First-principles data

H-saturated Si(100)-(2×1) dimer surface, one H per dimer atom, reaction Si-H* + SiH2I2 → Si-SiH2I* + HI (ligand exchange on a hydrogen-ended surface), periodic surface cell, 1.18 nm² | transition-state theory on HSE06-D3(BJ)//r2SCAN+rVV10 (remark: not checked against measurements) | log10 of the gas-surface reaction rate in s⁻¹ per free site at a reactant gas pressure of 1 Torr and 100 °C -10.6 | log10 of the gas-surface reaction rate in s⁻¹ per free site at a reactant gas pressure of 1 Torr and 200 °C -8.2 | log10 of the gas-surface reaction rate in s⁻¹ per free site at a reactant gas pressure of 1 Torr and 300 °C -6.5 | log10 of the gas-surface reaction rate in s⁻¹ per free site at a reactant gas pressure of 1 Torr and 400 °C -5.4 | common logarithm of the rate constant in s⁻¹ for the adsorbed reactant to cross the barrier at 100 °C -5.9 | common logarithm of the rate constant in s⁻¹ for the adsorbed reactant to cross the barrier at 200 °C -1.9
bare α-quartz SiO2(0001), closed by siloxane bridges, etch step (*O)4Si + HF(g) → (*O)3SiF + *OH (HF breaking the Si-O back bond), 1.44 nm^2 surface supercell | transition-state theory on ωB97M-V//r2SCAN+rVV10 with a CCSD(T) cluster correction (remark: r2SCAN+rVV10 missed its lab check on barriers; a higher saddle may lie on the way) | log10 of the rate of passing over the activation barrier in s⁻¹ per available site, gas reactant at 1 Torr, 25 °C -27.5 | log10 of the rate of passing over the activation barrier in s⁻¹ per available site, gas reactant at 1 Torr, 250 °C -14.8 | log10 of the rate of passing over the activation barrier in s⁻¹ per available site, gas reactant at 1 Torr, 600 °C -8.0 | lg(k/s⁻¹) at 25 °C, reactant already adsorbed -21.5 | lg(k/s⁻¹) at 250 °C, reactant already adsorbed -7.7
strained Si0.5Ge0.5(001)-(2×1):H, lattice-matched in plane to Si (−2.0%), with the reaction site excluded from the H coverage, reaction SiHCl3(g) → SiHCl2* + Cl* (dissociative adsorption) at the two atoms of one dimer (bare Ge and bare Ge), periodic surface cell, 2.36 nm² | transition-state theory on HSE06-D3(BJ)//r2SCAN+rVV10 (remark: r2SCAN+rVV10 missed its lab check on barriers; one random arrangement of the alloy) | log10 of the gas-surface reaction rate in s⁻¹ per free site at a reactant gas pressure of 1 Torr and 400 °C 1.3 | log10 of the gas-surface reaction rate in s⁻¹ per free site at a reactant gas pressure of 1 Torr and 600 °C 1.3 | log10 of the gas-surface reaction rate in s⁻¹ per free site at a reactant gas pressure of 1 Torr and 800 °C 1.3 | log10 of the gas-surface reaction rate in s⁻¹ per free site at a reactant gas pressure of 1 Torr and 1000 °C 1.4 | common logarithm of the rate constant in s⁻¹ for the adsorbed reactant to cross the barrier at 400 °C 8.0 | common logarithm of the rate constant in s⁻¹ for the adsorbed reactant to cross the barrier at 600 °C 8.8